{"formula": "second configuration of the Σ3(112) grain boundary in copper with interstitial sulfur at site 3", "xc": "PET-MAD (a learned potential)", "segregation energy per defect [eV]": -0.263, "boundary energy γ [J/m2]": 0.91, "excess volume V_ex [angstrom]": 0.990}